Crystal & System & Method & Remark & Activation barrier relative to the adsorbed reactant [eV] \\
\hline
decomposition of surface-bound CH$_2$N to surface-bound HCN and hydrogen adatom on Ru(0001) & - & rev-vdW-DF2 & this method missed its lab check & 0.99 \\
dissociation of adsorbed H$_2$ into 2 adsorbed H atoms on Mo(110) at a H precoverage of 8.0 nm⁻² & 1.12 nm² cell & RPBE//rev-vdW-DF2 & it may split as it lands & 0.07 \\